Formula, Space group, Method, Density [g/cm³], Energy above competing phases [meV/atom], Cohesive energy [eV/atom]
barium aluminum ruthenium oxide Ba₂AlRuO₆, P4/mmm, DFT-r2SCAN, 6.71, 31, 5.60